Relaxed structures from a DFT study of an O vacancy near the interface of nitrided SiO2 on Si0.75Ge0.25(110) strained to Si

They can include metastable forms and reference structures, such as a clean host or a free molecule. Learned potentials proposed many of the starting structures, and made any amorphous part.

A periodic cell (Ge24H4N8O67Si131, charge +2), relaxed in r2SCAN:
234
Lattice="10.8886 0 0 0 11.5491 0 -0.7137 -0.4219 31.6983" pbc="T T T"
Si 1.33 7.8 0.499
Si 2.509 5.676 0.688
Si 7.765 1.799 0.879
Si 7.957 5.535 0.919
Si 6.681 7.51 0.891
Si 2.796 9.566 0.874
Si 6.545 11.369 0.922
Si 7.951 9.475 1
Si 1.229 11.374 0.988
Si 2.327 1.91 1.091
Si 1.063 3.885 1.11
Si 6.51 3.723 1.153
Ge 10.781 7.62 2.605
Si 9.311 1.795 2.729
Si 3.778 5.737 2.743
Si 9.304 5.71 2.827
Si 3.782 1.756 2.935
Ge 5.304 7.548 2.857
Si 3.95 9.507 2.884
Si 9.331 9.523 2.883
Si 5.217 11.439 2.87
Si 10.703 11.425 2.886
Ge 5.095 3.754 3.006
Si 10.582 3.773 2.953
Si 7.935 1.81 4.687
Si 2.488 5.679 4.721
Si 1.125 7.573 4.716
Si 1.136 3.761 4.801
Si 6.614 3.756 4.844
Si 7.971 5.687 4.785
Ge 2.51 9.498 4.795
Ge 7.96 9.504 4.837
Si 1.085 11.41 4.849
Si 6.578 11.458 4.785
Ge 2.456 1.787 4.881
Si 6.593 7.558 4.854
Ge 9.272 1.782 6.691
Si 3.876 5.652 6.663
Si 9.314 5.69 6.714
Si 10.674 7.592 6.689
Ge 3.901 1.807 6.824
Si 5.272 3.757 6.77
Ge 10.687 3.753 6.763
Si 5.222 7.576 6.757
Si 3.887 9.502 6.762
Si 9.306 9.487 6.803
Si 5.268 11.402 6.756
Si 10.647 11.389 6.763
Ge 2.51 5.645 8.642
Si 1.131 7.592 8.642
Si 7.933 1.784 8.686
Si 1.144 3.697 8.724
Si 6.589 3.703 8.704
Ge 7.944 5.658 8.671
Si 6.556 7.594 8.706
Si 2.526 9.473 8.685
Si 7.952 9.485 8.728
Ge 1.139 11.414 8.709
Si 6.604 11.404 8.699
Si 2.508 1.81 8.755
Si 9.295 1.772 10.622
Si -0.2 3.665 10.642
Si 3.869 5.666 10.604
Si -0.178 7.605 10.62
Si 5.215 7.569 10.639
Si 3.832 9.45 10.643
Si 3.828 1.783 10.68
Ge 5.221 3.712 10.668
Ge 9.355 5.643 10.654
Si 9.314 9.485 10.654
Si -0.233 11.406 10.668
Ge 5.212 11.394 10.668
Si 7.929 1.761 12.547
Ge 2.481 5.638 12.543
Si 1.159 -0.161 12.571
Si 6.574 -0.131 12.65
Si 2.512 1.755 12.619
Si 1.132 3.663 12.573
Si 6.584 3.661 12.63
Ge 7.919 5.637 12.632
Si 1.114 7.599 12.594
Si 6.527 7.563 12.586
Si 2.518 9.48 12.596
Ge 7.941 9.466 12.627
Ge 9.274 1.755 14.512
Si -0.268 3.713 14.453
Ge 3.928 5.616 14.513
Si -0.231 7.557 14.541
Si 5.254 7.606 14.55
Si 3.892 9.515 14.526
Ge -0.218 11.325 14.52
Si 5.28 -0.159 14.635
Si 3.862 1.722 14.565
Si 5.239 3.632 14.563
Si 9.318 5.637 14.563
Si 9.271 9.435 14.617
Si 2.289 1.717 16.33
Si 1.066 3.689 16.339
Si 2.484 5.537 16.384
Ge 1.269 7.571 16.418
Si 6.589 3.658 16.502
Ge 7.927 5.629 16.529
Si 6.654 7.628 16.453
Si 2.594 9.534 16.473
Si 1.042 11.306 16.532
Ge 7.95 1.725 16.565
Si 8.064 9.488 16.654
Si 6.566 11.316 16.675
Si 3.615 1.669 18.181
Si 5.016 3.561 18.207
Si 3.879 5.59 18.222
Si -0.163 3.746 18.304
Si 9.458 5.69 18.33
Si 5.23 7.471 18.259
Si -0.001 7.503 18.39
Si 5.025 -0.176 18.537
Si 9.364 1.829 18.482
Si 3.804 9.3 18.495
Si -0.213 -0.109 18.566
Si 9.466 9.358 18.626
O 0.948 3.955 19.532
H 8.498 1.916 19.699
O 3.199 5.815 19.707
O 5.946 7.217 19.73
O 2.757 8.884 19.71
O 0.877 0.192 19.786
N 3.138 1.746 19.932
O 5.543 3.195 19.941
O 9.071 5.903 19.955
N 0.651 7.11 20.02
O 8.576 8.971 19.984
O 5.535 0.442 20.094
Si 4.705 1.751 20.563
Si 1.782 1.086 20.772
Si 1.835 8.088 20.797
Si 10.295 6.332 20.972
Si 1.043 3.864 21.147
Si 3.368 5.665 21.302
Si 5.921 6.997 21.319
O 0.925 2.278 21.5
Si 5.739 3.818 21.546
Si 8.506 8.392 21.499
O 2.512 4.352 21.696
N 5.114 5.41 21.662
O 1.144 9.297 21.655
N -0.19 4.877 21.824
O 7.425 7.218 21.788
O 2.382 0.117 21.93
O 9.828 7.562 21.948
O 7.247 3.523 22.048
N 2.778 7.146 21.968
O 4.926 2.419 22.061
O 5.137 8.183 22.097
O 8.18 9.721 22.37
O 8.221 0.922 22.508
Si 1.861 10.323 22.676
Si 3.81 8.094 23.028
Si 7.962 2.439 23.051
O 3.163 9.559 23.271
Si 8.11 11.017 23.277
Si 10.103 4.544 23.407
O 9.346 3.078 23.52
O 0.826 10.764 23.81
O 8.985 5.598 23.894
O 6.569 11.124 23.941
O 6.79 2.194 24.262
O 0.564 4.53 24.291
Si 5.882 0.903 24.442
O 4.247 7.545 24.485
O 9.162 10.886 24.466
O 6.795 6.889 24.739
Si -0.205 10.745 25.039
O 4.502 0.807 25.184
Si 8.233 6.259 25.183
Si 5.377 6.994 25.522
O 0.9 6.882 25.582
Si 1.007 5.249 25.669
O 9.163 7.469 25.704
O 0.049 0.513 25.934
O -0.007 9.391 25.898
O 4.915 5.526 25.954
O 2.47 4.682 26.06
H 7.994 5.236 26.206
Si -0.26 7.828 26.272
O 4.975 10.179 26.485
Si 4.127 -0.03 26.616
O -0.181 4.849 26.694
Si 3.889 4.713 26.877
O 5.565 7.798 26.921
O 2.594 11.149 26.93
O 4.682 3.301 27.071
Si -0.453 0.875 27.434
O 8.957 0.202 27.549
Si 5.627 9.236 27.646
O -0.473 2.457 27.657
O 4.782 0.849 27.77
O 7.145 9.753 27.827
O -0.265 7.576 27.866
Si -0.16 3.989 28.055
O 3.622 5.35 28.339
Si 4.869 2.347 28.378
Si 1.868 10.796 28.38
O 0.588 0.211 28.489
O 1.492 9.248 28.597
Si 8.214 10.719 28.561
O 1.313 4.166 28.67
O 4.791 9.298 29.048
O 9.649 4.6 29.086
Si 0.685 7.924 29.135
O 6.223 2.348 29.239
O 9.355 9.784 29.205
O 3.63 2.731 29.305
Si 2.33 5.247 29.337
O 1.74 6.737 29.37
O 2.955 11.117 29.543
O 7.452 0.048 29.672
O 8.635 2.43 29.962
Si 7.298 1.572 30.218
Si 3.989 10.066 30.263
Si 9.157 3.879 30.454
H 2.685 1.017 30.738
N -0.111 8.055 30.664
Si 9.673 9.379 30.742
Si 3.409 3.137 30.863
N 2.635 4.691 30.924
O 8.09 4.825 31.208
O 3.108 9.111 31.233
O 4.977 10.939 31.184
N 2.585 1.773 31.407
O -0.486 3.536 31.394
H 5.062 7.122 31.404
O 8.275 8.976 31.417
O -0.562 10.692 31.442
O 4.858 3.371 31.51

A periodic cell (Ge24H4N8O67Si131, charge +2), relaxed in r2SCAN:
234
Lattice="10.8886 0 0 0 11.5491 0 -0.7137 -0.4219 31.6983" pbc="T T T"
Si 1.36 7.787 0.466
Si 2.513 5.632 0.635
Si 7.771 1.785 0.828
Si 2.826 9.558 0.831
Si 7.956 5.523 0.896
Si 6.68 7.504 0.88
Si 6.542 11.365 0.878
Si 7.955 9.466 0.983
Si 1.234 11.354 0.967
Si 2.342 1.885 1.055
Si 6.51 3.701 1.101
Si 1.055 3.849 1.072
Ge 10.799 7.613 2.579
Si 9.308 1.788 2.695
Si 3.771 5.722 2.712
Si 9.315 5.704 2.805
Ge 5.304 7.534 2.843
Si 3.787 1.755 2.918
Si 10.597 3.756 2.938
Si 3.958 9.511 2.862
Si 9.337 9.52 2.872
Si 5.235 11.431 2.853
Si 10.715 11.417 2.874
Ge 5.109 3.745 2.973
Si 7.955 1.804 4.672
Si 2.503 5.673 4.705
Si 1.129 7.576 4.697
Si 1.139 3.765 4.793
Si 6.622 3.756 4.817
Si 7.992 5.678 4.767
Si 6.6 7.558 4.84
Ge 2.528 9.492 4.78
Ge 7.977 9.498 4.831
Si 1.092 11.414 4.843
Si 6.585 11.463 4.778
Ge 2.474 1.781 4.88
Ge 9.283 1.788 6.686
Si 3.884 5.661 6.654
Si 9.324 5.699 6.708
Si 10.697 7.589 6.684
Ge 3.91 1.816 6.835
Ge 10.708 3.747 6.771
Si 5.29 3.757 6.753
Si 5.245 7.573 6.755
Si 3.898 9.51 6.758
Si 9.318 9.496 6.806
Si 5.288 11.401 6.761
Si 10.673 11.387 6.771
Ge 2.538 5.651 8.648
Si 1.144 7.61 8.647
Si 7.959 1.786 8.694
Si 1.162 3.713 8.74
Si 6.602 3.717 8.689
Ge 7.971 5.66 8.678
Si 6.573 7.611 8.712
Si 2.556 9.475 8.696
Si 7.978 9.491 8.74
Ge 1.156 11.429 8.727
Si 6.614 11.421 8.716
Si 2.539 1.81 8.791
Si 9.313 1.79 10.635
Si 3.891 5.69 10.616
Si -0.151 7.616 10.636
Si -0.202 -0.134 10.698
Si 3.846 1.805 10.738
Si -0.17 3.67 10.669
Ge 5.253 3.719 10.663
Ge 9.374 5.662 10.671
Si 5.258 7.579 10.663
Si 3.852 9.472 10.667
Si 9.329 9.509 10.678
Ge 5.247 11.402 10.709
Si 1.179 -0.129 12.614
Si 7.965 1.775 12.575
Si 1.157 3.683 12.607
Si 6.606 3.688 12.623
Ge 2.512 5.652 12.56
Si 1.138 7.625 12.612
Si 6.571 7.591 12.616
Si 2.548 9.499 12.627
Si 6.594 -0.101 12.709
Si 2.547 1.767 12.707
Ge 7.966 5.642 12.666
Ge 7.989 9.494 12.671
Si 5.253 3.641 14.534
Si -0.205 3.715 14.516
Ge 3.944 5.644 14.534
Ge -0.145 -0.166 14.601
Ge 9.292 1.792 14.553
Si 9.357 5.654 14.612
Si -0.191 7.575 14.57
Si 5.286 7.623 14.573
Si 3.919 9.547 14.559
Si 5.314 -0.135 14.716
Si 3.875 1.751 14.688
Si 9.332 9.489 14.662
Si 1.136 3.693 16.41
Si 2.516 5.568 16.416
Ge 1.297 7.608 16.445
Si 6.547 3.674 16.458
Ge 7.926 5.616 16.542
Si 6.685 7.655 16.469
Si 2.612 9.579 16.498
Si 1.129 -0.137 16.622
Si 2.486 1.783 16.634
Ge 7.955 1.758 16.596
Si 8.099 9.508 16.673
Si 6.585 -0.207 16.775
Si 3.926 5.634 18.236
Si 5.242 7.554 18.267
Si 5.237 3.708 18.377
Si -0.134 3.75 18.355
Si 9.441 5.68 18.356
Si 0.006 7.478 18.403
Si 9.367 1.851 18.512
Si 3.811 9.377 18.515
Si -0.205 -0.091 18.616
Si 3.79 1.781 18.619
Si 9.502 9.366 18.634
Si 5.112 -0.133 18.741
O 0.983 3.948 19.561
O 6.334 4.036 19.584
H 8.493 1.909 19.716
O 3.201 5.821 19.694
O 5.96 7.461 19.734
O 2.741 8.861 19.663
O 0.788 0.219 19.888
O 9.049 5.916 19.958
N 0.648 7.071 20.007
O 8.616 8.975 19.963
O 5.628 0.315 20.294
N 3.218 1.417 20.269
Si 1.84 8.059 20.778
Si 1.698 1.042 20.943
Si 10.278 6.319 20.99
Si 1.058 3.899 21.195
Si 6.013 4.067 21.189
Si 4.661 1.248 21.314
Si 3.439 5.681 21.3
Si 5.901 7.165 21.325
O 5.001 2.843 21.428
Si 8.555 8.462 21.514
O 0.897 2.326 21.554
N 5.183 5.57 21.593
O 1.1 9.263 21.58
O 2.522 4.409 21.711
N -0.227 4.862 21.832
O 7.406 7.367 21.801
N 2.792 7.158 21.944
O 9.839 7.562 21.938
O 7.38 3.633 21.95
O 5.086 8.332 22.111
O 2.065 0.108 22.203
O 8.383 9.813 22.345
O 8.275 0.955 22.501
Si 1.646 10.21 22.767
Si 7.82 2.454 23.01
Si 3.764 8.132 23.034
O 2.993 9.519 23.344
Si 8.001 11.067 23.265
Si 10.009 4.509 23.41
Si 5.413 0.796 23.641
O 9.18 3.107 23.629
O 6.414 11.049 23.633
O 0.491 10.423 23.835
O 6.45 2.094 23.874
O 8.99 5.676 23.862
O 0.491 4.5 24.284
O 4.213 7.566 24.477
O 8.902 10.906 24.599
O 6.75 6.878 24.691
O 4.323 0.614 24.86
Si -0.464 10.663 25.095
Si 8.148 6.186 25.155
Si 5.35 7.004 25.49
Si 0.929 5.262 25.635
O 0.765 6.894 25.562
O -0.016 0.457 25.888
O 4.87 5.543 25.916
O 9.018 7.334 25.881
O 2.405 4.746 26.047
H 7.854 5.065 26.055
O -0.283 9.367 26.059
Si 4.114 -0.077 26.331
Si -0.396 7.773 26.339
O 4.997 10.139 26.392
O -0.228 4.833 26.689
Si 3.842 4.736 26.826
O 2.605 11.029 26.801
O 5.573 7.775 26.907
O 4.616 3.324 27.01
Si -0.434 0.851 27.401
O 4.682 0.849 27.52
O 8.971 0.216 27.599
Si 5.633 9.242 27.571
O -0.434 2.429 27.669
O 7.153 9.742 27.801
O -0.259 7.485 27.928
Si -0.16 3.972 28.037
Si 4.8 2.279 28.228
O 3.614 5.356 28.313
Si 1.915 10.754 28.26
O 0.64 0.175 28.416
Si 8.218 10.693 28.538
O 1.516 9.215 28.574
O 1.305 4.181 28.664
O 4.819 9.295 29.005
O 6.143 2.213 29.131
O 9.665 4.581 29.095
Si 0.718 7.907 29.133
O 3.61 2.666 29.241
O 9.353 9.748 29.197
Si 2.342 5.242 29.314
O 1.775 6.736 29.452
O 2.977 11.107 29.458
O 7.465 -0.012 29.696
O 8.539 2.45 29.905
Si 7.239 1.533 30.13
Si 4.003 10.069 30.188
Si 9.128 3.853 30.426
H 2.646 0.983 30.683
N -0.086 8.057 30.672
Si 9.679 9.361 30.724
Si 3.423 3.083 30.79
N 2.655 4.642 30.898
O 8.101 4.837 31.201
O 3.126 9.128 31.199
O 4.973 10.934 31.155
N 2.604 1.727 31.376
O -0.557 3.433 31.403
H 5.051 7.112 31.402
O 8.297 8.939 31.43
O -0.575 10.679 31.447
O 4.873 3.317 31.454

A periodic cell (Ge24H4N8O67Si131, charge +1, net moment 1 μB), relaxed in r2SCAN:
234
Lattice="10.8886 0 0 0 11.5491 0 -0.7137 -0.4219 31.6983" pbc="T T T"
Si 1.337 7.781 0.489
Si 2.525 5.66 0.674
Si 7.768 1.783 0.876
Si 7.956 5.522 0.921
Si 6.68 7.498 0.897
Si 2.796 9.55 0.881
Si 6.551 11.353 0.929
Si 7.957 9.457 1.007
Si 1.229 11.358 0.979
Si 2.328 1.897 1.073
Si 1.071 3.877 1.102
Si 6.514 3.705 1.153
Ge 10.788 7.61 2.601
Si 9.312 1.787 2.725
Si 3.779 5.728 2.739
Si 9.308 5.702 2.826
Si 3.779 1.747 2.927
Si 10.588 3.764 2.948
Ge 5.302 7.542 2.86
Si 3.946 9.5 2.892
Si 9.337 9.513 2.887
Si 5.218 11.429 2.873
Si 10.707 11.418 2.882
Ge 5.095 3.745 3.004
Si 7.938 1.806 4.684
Si 2.489 5.675 4.718
Si 1.124 7.567 4.716
Si 1.136 3.757 4.799
Si 6.614 3.751 4.841
Si 7.973 5.681 4.782
Ge 2.508 9.493 4.8
Ge 7.961 9.501 4.838
Si 1.084 11.406 4.847
Si 6.578 11.455 4.787
Ge 2.458 1.782 4.876
Si 6.594 7.553 4.853
Ge 9.27 1.782 6.69
Si 3.875 5.652 6.661
Si 9.312 5.689 6.713
Si 10.673 7.592 6.688
Ge 3.9 1.807 6.821
Si 5.273 3.758 6.767
Ge 10.687 3.753 6.761
Si 5.222 7.576 6.756
Si 3.886 9.502 6.765
Si 9.305 9.487 6.804
Si 5.268 11.403 6.758
Si 10.646 11.39 6.761
Ge 2.509 5.65 8.64
Si 1.129 7.597 8.642
Si 7.932 1.789 8.686
Si 1.142 3.702 8.724
Si 6.586 3.708 8.702
Ge 7.943 5.663 8.671
Si 6.555 7.598 8.705
Si 2.524 9.478 8.687
Si 7.951 9.49 8.73
Ge 1.137 11.419 8.707
Si 6.602 11.409 8.701
Si 2.507 1.815 8.751
Si 9.292 1.782 10.622
Si -0.202 3.675 10.643
Si 3.865 5.676 10.603
Si -0.18 7.616 10.622
Si 5.212 7.578 10.636
Si 3.829 9.46 10.645
Si -0.236 -0.133 10.666
Si 3.825 1.793 10.677
Ge 5.218 3.723 10.664
Ge 9.352 5.653 10.656
Si 9.31 9.494 10.657
Ge 5.211 11.404 10.67
Si 7.926 1.776 12.547
Ge 2.478 5.654 12.542
Si 1.154 -0.147 12.569
Si 2.51 1.77 12.616
Si 1.128 3.677 12.575
Si 6.58 3.676 12.625
Ge 7.916 5.653 12.633
Si 1.11 7.614 12.598
Si 6.522 7.578 12.582
Si 2.515 9.495 12.597
Ge 7.938 9.48 12.63
Si 6.571 -0.117 12.654
Ge 9.268 1.774 14.513
Si -0.273 3.734 14.454
Ge 3.924 5.635 14.511
Si -0.233 7.579 14.549
Si 5.249 7.626 14.543
Si 3.887 9.535 14.527
Ge -0.225 11.343 14.516
Si 5.278 -0.14 14.641
Si 3.858 1.741 14.559
Si 5.237 3.652 14.555
Si 9.313 5.66 14.566
Si 9.265 9.453 14.624
Si 2.277 1.74 16.314
Si 1.06 3.715 16.34
Si 2.481 5.563 16.383
Ge 1.264 7.595 16.429
Si 6.649 7.656 16.443
Si 1.033 -0.22 16.526
Si 6.585 3.685 16.489
Ge 7.924 5.657 16.532
Si 2.588 9.559 16.474
Ge 7.943 1.75 16.565
Si 6.56 -0.21 16.685
Si 8.062 9.511 16.665
Si 3.606 1.704 18.156
Si 5.02 3.589 18.198
Si 3.884 5.62 18.214
Si 5.225 7.51 18.249
Si -0.17 3.771 18.308
Si 9.458 5.719 18.336
Si 0.004 7.527 18.413
Si 5.012 -0.132 18.547
Si 9.354 1.855 18.483
Si 3.794 9.336 18.501
Si -0.225 -0.084 18.561
Si 9.465 9.379 18.649
O 0.934 3.991 19.533
H 8.483 1.935 19.693
O 3.193 5.848 19.688
O 5.975 7.27 19.699
O 2.734 8.912 19.697
O 0.868 0.225 19.767
N 3.115 1.789 19.889
O 5.56 3.232 19.88
O 9.073 5.925 19.955
N 0.647 7.135 20.04
O 8.597 8.998 20.011
O 5.505 0.509 20.084
Si 4.67 1.821 20.56
Si 1.777 1.119 20.753
Si 1.833 8.122 20.815
Si 10.286 6.346 20.994
Si 1.032 3.897 21.153
Si 3.375 5.704 21.288
Si 5.939 7.035 21.291
O 0.929 2.307 21.49
Si 5.746 3.872 21.508
Si 8.514 8.422 21.537
N 5.126 5.466 21.614
O 2.493 4.413 21.686
O 1.158 9.334 21.676
N -0.216 4.881 21.832
O 7.442 7.223 21.768
O 2.392 0.146 21.891
O 4.791 2.601 21.992
O 7.23 3.487 21.997
N 2.801 7.187 21.96
O 9.836 7.576 21.968
O 5.162 8.223 22.065
O 8.181 9.716 22.417
O 8.224 0.875 22.55
Si 1.905 10.365 22.681
Si 3.85 8.132 23.015
Si 7.862 2.385 23.084
O 3.217 9.598 23.242
Si 10.049 4.503 23.408
Si 8.091 10.996 23.381
O 9.259 3.073 23.518
O 8.985 5.608 23.905
O 0.926 10.805 23.855
Si 5.641 0.795 24.063
O 6.649 11.046 24.138
O 6.671 2.121 24.185
O 0.524 4.461 24.283
O 4.279 7.571 24.469
O 9.256 10.822 24.465
O 6.802 6.885 24.76
Si -0.139 10.727 25.053
O 4.46 0.725 25.188
Si 8.243 6.263 25.199
Si 5.377 6.988 25.527
Si 0.992 5.186 25.649
O 0.905 6.82 25.562
O 9.184 7.472 25.714
O 4.873 5.519 25.917
O 0.083 9.353 25.89
O 0.082 0.482 25.977
O 2.451 4.613 26.049
H 8.012 5.249 26.232
Si -0.223 7.801 26.256
O 4.909 10.099 26.537
Si 4.146 -0.048 26.583
O -0.189 4.806 26.692
Si 3.88 4.678 26.849
O 5.57 7.744 26.955
O 2.601 11.15 26.961
O 4.693 3.286 27.068
Si -0.44 0.839 27.464
O 8.969 0.172 27.575
O -0.468 2.422 27.698
Si 5.611 9.194 27.667
O 4.786 0.804 27.789
O -0.22 7.545 27.856
O 7.127 9.721 27.852
Si -0.168 3.962 28.058
O 3.605 5.331 28.309
Si 4.88 2.306 28.351
Si 1.889 10.787 28.389
O 0.592 0.181 28.536
O 1.512 9.235 28.623
Si 8.205 10.688 28.56
O 1.295 4.159 28.692
O 9.632 4.581 29.081
Si 0.708 7.908 29.132
O 4.805 9.239 29.098
O 6.23 2.327 29.236
O 9.343 9.742 29.207
O 3.65 2.714 29.296
Si 2.335 5.231 29.327
O 1.762 6.727 29.403
O 2.962 11.091 29.578
O 7.464 0.018 29.693
O 8.639 2.409 29.991
Si 7.296 1.549 30.208
Si 3.999 10.037 30.277
Si 9.15 3.868 30.451
H 2.701 0.996 30.735
N -0.104 8.032 30.663
Si 9.674 9.35 30.737
Si 3.425 3.118 30.846
N 2.653 4.673 30.918
O 8.083 4.816 31.209
O 4.981 10.921 31.202
O 3.126 9.087 31.266
N 2.597 1.757 31.4
O -0.488 3.551 31.397
H 5.062 7.11 31.41
O 8.286 8.939 31.434
O -0.568 10.665 31.446
O 4.867 3.353 31.513

A periodic cell (Ge24H4N8O67Si131, charge +1, net moment 1 μB), relaxed in r2SCAN:
234
Lattice="10.8886 0 0 0 11.5491 0 -0.7137 -0.4219 31.6983" pbc="T T T"
Si 1.358 7.785 0.479
Si 2.509 5.633 0.645
Si 7.765 1.784 0.835
Si 2.823 9.557 0.838
Si 7.957 5.521 0.908
Si 6.684 7.501 0.888
Si 6.541 11.36 0.886
Si 7.956 9.466 0.992
Si 1.237 11.354 0.973
Si 2.346 1.886 1.065
Si 6.509 3.702 1.108
Si 1.057 3.845 1.079
Ge 10.797 7.612 2.59
Si 9.31 1.785 2.7
Si 3.77 5.72 2.72
Si 9.316 5.7 2.815
Ge 5.303 7.534 2.849
Si 3.791 1.749 2.925
Si 10.596 3.757 2.943
Si 3.96 9.506 2.866
Si 9.339 9.518 2.877
Si 5.235 11.431 2.858
Si 10.716 11.418 2.878
Ge 5.106 3.746 2.976
Si 7.954 1.805 4.675
Si 2.5 5.674 4.713
Si 1.132 7.573 4.707
Si 1.142 3.76 4.799
Si 6.623 3.754 4.821
Si 7.99 5.68 4.778
Si 6.601 7.554 4.846
Ge 2.527 9.494 4.785
Ge 7.975 9.499 4.836
Si 1.095 11.411 4.846
Si 6.588 11.46 4.782
Ge 2.474 1.783 4.884
Ge 9.285 1.786 6.689
Si 3.886 5.658 6.659
Si 9.327 5.696 6.715
Si 10.695 7.593 6.691
Ge 3.912 1.813 6.839
Si 5.291 3.758 6.757
Ge 10.708 3.751 6.774
Si 5.243 7.575 6.759
Si 3.901 9.508 6.761
Si 9.319 9.494 6.809
Si 5.288 11.404 6.763
Si 10.67 11.39 6.772
Si 7.957 1.789 8.694
Si 1.164 3.709 8.742
Si 6.604 3.715 8.693
Ge 2.537 5.654 8.651
Ge 7.97 5.663 8.682
Si 1.147 7.607 8.651
Si 6.574 7.608 8.715
Si 2.554 9.479 8.697
Si 7.975 9.494 8.742
Ge 1.157 11.427 8.728
Si 6.616 11.418 8.717
Si 2.537 1.814 8.792
Si 9.314 1.788 10.636
Si 3.892 5.688 10.618
Si -0.154 7.62 10.636
Si -0.204 -0.131 10.697
Ge 5.244 -0.143 10.707
Si 3.847 1.802 10.737
Si -0.172 3.673 10.669
Ge 5.25 3.723 10.663
Ge 9.376 5.66 10.674
Si 5.254 7.582 10.663
Si 3.854 9.469 10.666
Si 9.331 9.507 10.677
Si 1.181 -0.132 12.611
Si 7.963 1.778 12.572
Si 1.157 3.68 12.607
Si 6.608 3.684 12.621
Ge 2.508 5.656 12.559
Si 1.136 7.623 12.613
Si 6.569 7.59 12.615
Si 2.546 9.501 12.624
Si 6.595 -0.103 12.706
Si 2.545 1.769 12.704
Ge 7.961 5.646 12.665
Ge 7.986 9.498 12.668
Ge 9.293 1.789 14.549
Si 5.251 3.645 14.53
Si -0.209 3.719 14.513
Ge 3.945 5.641 14.53
Ge -0.148 -0.163 14.596
Si 9.357 5.652 14.608
Si -0.198 7.58 14.568
Si 5.281 7.627 14.569
Si 3.916 9.546 14.558
Si 5.311 -0.133 14.712
Si 3.876 1.749 14.685
Si 9.33 9.487 14.659
Si 1.137 3.693 16.405
Si 2.514 5.573 16.412
Ge 1.294 7.605 16.441
Si 6.545 3.671 16.456
Ge 7.921 5.619 16.537
Si 6.682 7.652 16.463
Si 2.607 9.58 16.498
Si 1.128 -0.14 16.617
Si 2.479 1.786 16.626
Ge 7.949 1.761 16.589
Si 8.092 9.51 16.669
Si 6.585 -0.21 16.77
Si 3.926 5.632 18.23
Si -0.139 3.754 18.345
Si 9.439 5.68 18.349
Si 5.236 7.553 18.259
Si 5.225 3.708 18.371
Si -0.002 7.482 18.396
Si 9.366 1.852 18.502
Si 3.813 9.373 18.511
Si -0.211 -0.087 18.608
Si 3.79 1.774 18.609
Si 9.499 9.368 18.628
Si 5.106 -0.132 18.731
O 0.979 3.946 19.557
O 6.326 4.024 19.583
H 8.494 1.919 19.709
O 3.197 5.831 19.69
O 5.963 7.451 19.726
O 2.739 8.869 19.666
O 0.78 0.217 19.888
O 9.046 5.918 19.955
N 0.645 7.071 20.003
O 8.612 8.983 19.964
O 5.622 0.311 20.293
N 3.213 1.419 20.267
Si 1.836 8.059 20.77
Si 1.693 1.043 20.936
Si 10.276 6.32 20.982
Si 1.054 3.898 21.187
Si 6.005 4.063 21.184
Si 4.654 1.246 21.305
Si 3.435 5.683 21.292
Si 5.899 7.16 21.314
O 4.997 2.838 21.438
Si 8.552 8.46 21.508
O 0.893 2.327 21.554
N 5.178 5.567 21.591
O 1.094 9.258 21.582
O 2.517 4.41 21.707
N -0.229 4.863 21.83
O 7.401 7.367 21.8
N 2.787 7.158 21.942
O 9.834 7.559 21.937
O 7.373 3.633 21.951
O 5.084 8.329 22.103
O 2.055 0.109 22.201
O 8.381 9.806 22.352
O 8.272 0.953 22.499
Si 1.644 10.21 22.761
Si 7.814 2.452 23.005
Si 3.761 8.131 23.024
O 2.994 9.521 23.336
Si 7.998 11.065 23.262
Si 10.005 4.507 23.404
Si 5.407 0.792 23.634
O 9.176 3.106 23.624
O 6.411 11.046 23.634
O 0.495 10.418 23.839
O 6.447 2.089 23.873
O 8.984 5.673 23.861
O 0.482 4.498 24.287
O 4.211 7.571 24.472
O 8.901 10.909 24.596
O 6.744 6.874 24.693
O 4.322 0.612 24.86
Si -0.466 10.66 25.093
Si 8.143 6.181 25.154
Si 5.342 7.006 25.488
Si 0.921 5.256 25.639
O 0.759 6.889 25.57
O -0.017 0.451 25.89
O 4.857 5.547 25.916
O 9.013 7.326 25.884
O 2.398 4.74 26.05
H 7.847 5.058 26.051
O -0.292 9.362 26.056
Si 4.113 -0.076 26.332
Si -0.404 7.769 26.344
O 5.004 10.144 26.398
O -0.233 4.827 26.695
Si 3.836 4.736 26.829
O 2.606 11.021 26.801
O 5.567 7.777 26.904
O 4.616 3.328 27.014
Si -0.435 0.845 27.403
O 4.672 0.855 27.52
O 8.971 0.209 27.599
Si 5.633 9.241 27.576
O -0.435 2.424 27.669
O 7.156 9.734 27.806
O -0.27 7.486 27.933
Si -0.164 3.966 28.043
Si 4.798 2.281 28.234
O 3.607 5.355 28.316
Si 1.916 10.748 28.262
O 0.642 0.171 28.416
Si 8.218 10.689 28.544
O 1.511 9.21 28.571
O 1.303 4.175 28.666
O 4.818 9.291 29.008
O 6.143 2.21 29.131
O 9.662 4.573 29.1
Si 0.711 7.906 29.139
O 3.61 2.671 29.247
O 9.355 9.748 29.203
Si 2.336 5.237 29.32
O 1.766 6.731 29.445
O 2.978 11.1 29.458
O 7.46 -0.013 29.695
O 8.537 2.444 29.908
Si 7.235 1.53 30.141
Si 4.002 10.062 30.195
Si 9.129 3.845 30.436
H 2.657 0.981 30.694
N -0.087 8.056 30.677
Si 9.681 9.363 30.733
Si 3.425 3.086 30.798
N 2.651 4.642 30.902
O 8.105 4.829 31.211
O 3.12 9.121 31.199
O 4.972 10.928 31.159
N 2.61 1.727 31.384
O -0.55 3.422 31.402
H 5.06 7.114 31.405
O 8.296 8.942 31.432
O -0.571 10.682 31.448
O 4.877 3.326 31.453
